crystal, symmetry, system, method, result, expt.
tetragonal HfMn2Ge4O12, P4/nbm, -, r2SCAN+U, electric field gradient (EFG) Vzz at manganese nuclei 7.49 ×10²¹ V/m²; η of the EFG at Mn 0.44; size of the Mn NMR quadrupolar coupling CQ 59.8 MHz; highest-frequency Mn NQR line 17.3 MHz; electric field gradient (EFG) Vzz at hafnium nuclei 16.1 ×10²¹ V/m²; η of the EFG at Hf 0.00, -
monoclinic CuSiF6·4H2O, P2_1/c, -, r2SCAN+rVV10, 46 component of the elastic stiffness tensor in Voigt notation -0.8 GPa, -
tetragonal AuWTi2, P4/mmm, -, r2SCAN meta-GGA, electric field gradient (EFG) Vzz at titanium nuclei 1.55 ×10²¹ V/m²; η of the EFG at Ti 0.00; size of the Ti NMR quadrupolar coupling CQ 9.24 MHz; highest-frequency Ti NQR line 1.98 MHz; electric field gradient (EFG) Vzz at tungsten nuclei 25.9 ×10²¹ V/m²; η of the EFG at W 0.00, -
monoclinic Zn2Pt5Pd5, C2/m, -, r2SCAN meta-GGA, V/N 15 A^3/atom, -
SrMg2AuSn, I4mm, -, r2SCAN meta-GGA, DOS at the Fermi level 0.41 per eV per atom, -
Rb2LiFeCl6, Fm-3m, -, r2SCAN+U, net magnetic moment μ 0.0 Bohr magnetons per atom, -
monoclinic TiZrC, C2/m, -, r2SCAN meta-GGA, size of the Ti NMR quadrupolar coupling CQ 6.81 MHz; highest-frequency Ti NQR line 1.39 MHz; electric field gradient (EFG) Vzz at carbon nuclei 0.60 ×10²¹ V/m²; η of the EFG at C 0.00, -
trigonal SnScKBr6, P-31c, -, r2SCAN+rVV10, size of the Br NMR quadrupolar coupling CQ 101 MHz; highest-frequency Br NQR line 51.4 MHz, -
orthorhombic NiVZr, Imma, -, r2SCAN meta-GGA, V/N 15 A^3/atom, -
NpS, Fm-3m, 237Np Mössbauer spectrum, r2SCAN meta-GGA, isomeric shift of Np referred to NpAl2 28 mm/s, -
orthorhombic Zn3Sr2Si, Fmmm, -, r2SCAN meta-GGA, CIELAB lightness 81; CIELAB a* -2; CIELAB b* 24; chroma C* 24, -
LaIrPO, P4/nmm, -, r2SCAN meta-GGA, bulk modulus K 123 GPa, -
rhombohedral Sn3Bi2Te6, R3m, -, r2SCAN+rVV10, absorptance averaged over the solar spectrum in the opaque limit 39 %; fraction of daylight transmitted by a 10-nm-thick film 12 %; spectral width of the indefinite-permittivity range 0.00 eV; ⟨ε2^inter⟩ (800–2500 nm) 33, -
tetragonal Zn2SrGeSi, I4mm, -, r2SCAN meta-GGA, "n(Si 3p) per atom summed over filled states 3.8; silicon 3p band centre (filled states only, Fermi level at zero) -3.46 eV", -
monoclinic CuAs2O6, C2/m, -, r2SCAN+U, energy above hull (E_hull) 0.0 meV/atom; theoretical density 5.76 g/cm3, -
monoclinic VTl2NaCl6, C2/m, -, r2SCAN+U+rVV10, net magnetic moment μ 0.0 Bohr magnetons per atom, -
orthorhombic NpBi2CaO8, Cmmm, -, r2SCAN meta-GGA, electric field gradient (EFG) Vzz at calcium nuclei 3.89 ×10²¹ V/m²; η of the EFG at Ca 0.53; size of the Ca NMR quadrupolar coupling CQ 3.84 MHz; highest-frequency Ca NQR line 0.798 MHz; electric field gradient (EFG) Vzz at bismuth nuclei -24.4 ×10²¹ V/m²; η of the EFG at Bi 0.36, -
hexagonal RhRu3, P6_3/mmc, -, r2SCAN meta-GGA, "optical dielectric constant (real part, 633 nm) -0.01; imaginary relative permittivity (2nk) at 633 nm 55", -
trigonal Bi2O3, P-3m1, -, r2SCAN meta-GGA, "Eg (r2SCAN, no SOC) 1.48 eV", Bi2O3 (α): band gap 2.85 eV (indirect)
CuScOSe, P2221, -, r2SCAN meta-GGA, me* 1.10 m0, -
monoclinic C18H14ClNO3, P2_1, -, r2SCAN+rVV10 shifted to the HSE06 gap, absorption threshold for vertical transitions at α = 1 μm⁻¹ 4.38 eV; theoretical absorption edge offset above Eg 0.02 eV; absorption threshold for vertical transitions at α = 10 μm⁻¹ 4.52 eV; 589 nm absorption coefficient due to k-conserving transitions 0.00 per μm; maximum theoretical PV efficiency for a 0.5-micrometer-thick absorber (direct absorption only) 0.0 %, -
NdCuGe2, Cmcm, -, r2SCAN meta-GGA, nearest-neighbour Cu–Ge distance 2.36 Å; nearest-neighbour Nd–Ge distance 3.19 Å, -
monoclinic Sn3BaGe, Cm, -, r2SCAN meta-GGA, "n(Ge 4s) per atom summed over filled states 1.6; germanium 4s band centre (filled states only, Fermi level at zero) -8.27 eV; n(Ge 4p) per atom summed over filled states 2.8; germanium 4p band centre (filled states only, Fermi level at zero) -3.42 eV", -
Pt4AlSi, P4/mmm, -, r2SCAN meta-GGA, average Bader charge of Pt -0.97 e; average Bader charge of Al 2.27 e; average Bader charge of Si 1.62 e, -
YCo2Zn10, Fmmm, -, r2SCAN meta-GGA, shear modulus μ 53.7 GPa; E-modulus 138 GPa; lateral contraction ratio ν 0.28; theoretical density 7.57 g/cm3; bulk modulus B 106 GPa; A^U 0.43, -
tetragonal Ga2Mg2Sr, I4/mmm, -, r2SCAN meta-GGA, avg. Bader vol. (Sr) 21.0 Å3; avg. Bader vol. (Mg) 9.0 Å3; avg. Bader vol. (Ga) 40.6 Å3, -
trigonal Ga6MgCa2, P-3m1, -, r2SCAN meta-GGA, ρλ along the worst axis 23.9 ×10⁻¹⁶ Ω m², -
C10H16O4, P-1, -, r2SCAN+rVV10, energy above hull (E_hull) 154 meV/atom; crystal binding energy relative to isolated atoms 4.55 eV atom⁻¹; theoretical density 1.50 g/cm3, -
triclinic C21H15NS2, P-1, -, r2SCAN+rVV10, n(S 3p) per atom summed over filled states 3.9; band center ε_3p − E_VBM of occupied S states -3.42 eV, -
orthorhombic Rh2Hf, Cmmm, -, r2SCAN meta-GGA, intraband plasma frequency 4.59 eV; √⟨v_F²⟩ 4.66 ×10⁵ m/s; electrical resistivity times electron MFP 11.8 ×10⁻¹⁶ Ω m²; plasma frequency along the direction where it is lowest 3.19 eV; maximum plasma frequency 5.43 eV; ρλ along the most favorable axis 8.72 ×10⁻¹⁶ Ω m², -
orthorhombic Co2K2F7, Ama2, -, HSE06 hybrid DFT, theoretical bandgap energy 1.9 eV, -
tetragonal NbK2Cl6, P4/mnc, -, r2SCAN+rVV10, electric field gradient (EFG) Vzz at potassium nuclei 1.05 ×10²¹ V/m²; η of the EFG at K 0.15; size of the K NMR quadrupolar coupling CQ 1.53 MHz; highest-frequency K NQR line 0.769 MHz; electric field gradient (EFG) Vzz at niobium nuclei 12.9 ×10²¹ V/m²; η of the EFG at Nb 0.33, -